amorphous HfO2 on amorphous In2O3, In atom (bonded to 4 O at 2.06 to 2.17 Å; 2.6 Å from the defect's centre; 3.0 Å into the amorphous In2O3 from the interface) at an O vacancy with 2 N in place of 2 O beside it (charge +2; 0.6 Å into the amorphous In2O3 from the interface) in a stack by PBEsol ΔSCF on HSE06 geometries (remark: atoms' shifts narrowly missed their lab check; one small model of the interface; includes a wider rearrangement of the stack) -> ΔEB(In 3d) referenced to the average line position inside the a-In₂O₃ layer without the defect 0.57 eV, initial-state term of the In 3d XPS chemical shift, measured from the mean peak position within the amorphous In₂O₃ layer of the model without the defect 0.66 eV, screening contribution to the In 3d binding-energy shift with respect to the average inside the a-In₂O₃ without the defect -0.09 eV
gaseous HfCl(OMe)3, name: chlorotrimethoxohafnium by G0W0@ωB97X-D3(BJ)//ωB97X-D3(BJ) (remark: not checked against measurements) -> BE of occupied level 1 (levels counted from the highest, degeneracies grouped) 10.5 eV, BE of occupied level 2 (levels counted from the highest, degeneracies grouped) 10.6 eV, BE of occupied level 3 (levels counted from the highest, degeneracies grouped) 11.1 eV, BE of occupied level 4 (levels counted from the highest, degeneracies grouped) 11.3 eV, BE of occupied level 5 (levels counted from the highest, degeneracies grouped) 11.7 eV, BE of occupied level 6 (levels counted from the highest, degeneracies grouped) 12.3 eV